{"formula": "GaP", "case": "substitutional Te on the P site paired with the P vacancy (TeP–VP), most stable geometry for each charge state", "xc": "r²SCAN", "remark": "not checked against measurements", "transition level above valence band (+2/0) [eV]": 0.53, "pressure coefficient of the transition level's height above the valence band (+2/0) [meV/GPa]": -51, "pressure coefficient of the transition level's depth below the conduction band (+2/0) [meV/GPa]": 32}
{"formula": "C", "sg": "Fd-3m, #227", "case": "substitutional I dopant (IC)", "xc": "DD-RSH-CAM", "remark": "not converged with the cell's size", "transition level above valence band (+3/+2) [eV]": 1.03, "transition level below conduction band (+3/+2) [eV]": 4.53, "transition level above valence band (+2/+1) [eV]": 2.12, "transition level below conduction band (+2/+1) [eV]": 3.44}
{"formula": "ordered Hf0.5Zr0.5O2", "sg": "Pc, #7", "case": "substitutional Al on the Zr site paired with substitutional W on the Hf site (AlZr–WHf), ordered alloy, ground-state structure in each charge state", "xc": "HSE", "remark": "its two charges lie on unlike sites or axes; not checked against measurements", "transition level above valence band (0/-1) [eV]": 3.77, "pressure coefficient of the transition level's height above the valence band (0/-1) [meV/GPa]": 22, "pressure coefficient of the transition level's depth below the conduction band (0/-1) [meV/GPa]": -11}
{"formula": "ordered Ga0.25Al0.75P", "sg": "P-43m, #215", "case": "W in an interstitial position (W_{i}), atomically ordered alloy", "xc": "HSE", "remark": "a lower state may be missing; spin-orbit coupling matters here, and is left out; less sure for a partly filled d or f shell; this method missed its lab check", "transition level above valence band (+2/+1) [eV]": 0.67, "transition level below conduction band (+2/+1) [eV]": 1.64, "transition level above valence band (+1/0) [eV]": 1.29, "transition level below conduction band (+1/0) [eV]": 1.02}
{"formula": "rutile GeO2", "sg": "P4_2/mnm, #136", "case": "substitutional Al on the Ge site paired with the O vacancy (AlGe–VO), most stable geometry for each charge state", "xc": "HSE", "remark": "its two charges lie on unlike sites or axes; not checked against measurements", "transition level above valence band (+1/-1) [eV]": 2.96, "pressure coefficient of the transition level's height above the valence band (+1/-1) [meV/GPa]": 2, "pressure coefficient of the transition level's depth below the conduction band (+1/-1) [meV/GPa]": 51}
{"formula": "AlAs", "case": "substitutional Ge on the Al site (GeAl), spin magnetic moments of 0 and 1 μB in charge states +1 and 0, respectively", "xc": "HISS", "remark": "this method missed its lab check", "transition level above valence band (+1/0) [eV]": 2.15, "transition level below conduction band (+1/0) [eV]": 0.22}
{"formula": "InGaZnO4", "sg": "P2/m, #10", "case": "substitutional F on the O site paired with F in an interstitial position (F_{O}–F_{i}), ordered cation arrangement, O site bonded to 2 Ga and 2 Zn at 1.99 Å on average, net magnetization 1 μB (q = +1), 0 μB (q = 0)", "xc": "HISS", "remark": "this method missed its lab check", "transition level above valence band (+1/0) [eV]": 0.91, "transition level below conduction band (+1/0) [eV]": 3.13}
{"formula": "α-quartz SiO2", "case": "substitutional B on the Si site paired with substitutional Sn on the Si site (BSi–SnSi), most stable geometry for each charge state", "xc": "r²SCAN", "remark": "not checked against measurements", "transition level above valence band (0/-1) [eV]": 1.24, "pressure coefficient of the transition level's height above the valence band (0/-1) [meV/GPa]": -2, "pressure coefficient of the transition level's depth below the conduction band (0/-1) [meV/GPa]": 95}
{"formula": "rhombohedral Sb2Te3", "sg": "R-3m", "case": "interstitial Cr", "xc": "HSE", "remark": "an unsure finite-size correction; a lower state may be missing; spin-orbit coupling matters here, and is left out; less sure for a partly filled d or f shell; a charge may not be stable; this method missed its lab check", "transition level above valence band (+2/+1) [eV]": 0.17}
{"formula": "alpha-Al2O3", "sg": "R-3c, #167", "case": "Mo in an interstitial position (Mo_{i}), spin magnetic moments of 2 and 3 μB in charge states +4 and +3, respectively", "xc": "HISS", "remark": "the same atoms are lower as another defect; an unsure charge correction; this method missed its lab check", "transition level above valence band (+4/+3) [eV]": 1.92, "transition level below conduction band (+4/+3) [eV]": 7.53}
{"formula": "adatom of Ni on free-standing puckered monolayer SnSe", "xc": "r²SCAN+rVV10 with spin–orbit coupling", "remark": "the same atoms are lower as another defect; an unsure charge correction; such values missed their lab check", "transition level above valence band (+2/+1) [eV]": -0.01, "transition level below conduction band (+2/+1) [eV]": 1.31, "transition level relative to the vacuum level (+2/+1) [eV]": -4.65}
{"formula": "Ni_S point defect in suspended monolayer 1T-SnS2", "xc": "rev-vdW-DF2", "remark": "the same atoms are lower as another defect; such values missed their lab check", "transition level above valence band (0/-1) [eV]": 1.68, "transition level below conduction band (0/-1) [eV]": -0.20, "transition level relative to the vacuum level (0/-1) [eV]": -5.26}
{"formula": "inverse spinel Zn2SnO4", "sg": "P4_122, #91", "case": "Mo in an interstitial position (Mo_{i})", "xc": "DD-RSH-CAM", "remark": "a lower state may be missing; less sure for a partly filled d or f shell; an unsure finite-size correction; a charge may not be stable; the host's gap may be too wide; this method missed its lab check", "transition level above valence band (+6/+5) [eV]": 1.59, "transition level below conduction band (+6/+5) [eV]": 3.18}
{"formula": "tausonite (SrTiO3)", "case": "substitutional Au on the Ti site (AuTi)", "xc": "DD-RSH-CAM", "remark": "spin-orbit coupling matters here, and is left out; less sure for a partly filled d or f shell; a charge may not be stable", "transition level above valence band (-1/-2) [eV]": 2.70, "transition level below conduction band (-1/-2) [eV]": 1.57, "transition level above valence band (-2/-3) [eV]": 2.79, "transition level below conduction band (-2/-3) [eV]": 1.47}
{"formula": "rhombohedral LaAlO3", "sg": "R-3c", "case": "interstitial Ru", "xc": "DD-RSH-CAM", "remark": "a lower state may be missing; less sure for a partly filled d or f shell; r2SCAN misplaces the host's 4f levels; the host's gap may be too wide; this method missed its lab check", "transition level above valence band (+4/+3) [eV]": 1.05, "transition level below conduction band (+4/+3) [eV]": 5.37, "transition level above valence band (+3/+2) [eV]": 1.89, "transition level below conduction band (+3/+2) [eV]": 4.53, "transition level above valence band (+2/+1) [eV]": 2.80, "transition level below conduction band (+2/+1) [eV]": 3.62}
{"formula": "Al4Sb3As", "sg": "P-43m", "case": "C on Sb's site, an ordered alloy", "xc": "HSE06 + a hydrogenic model with r²SCAN's band mass", "remark": "spin-orbit coupling matters here, and is left out; not checked against measurements", "transition level above valence band (0/-1) [eV]": 0.06, "transition level below conduction band (0/-1) [eV]": 1.36}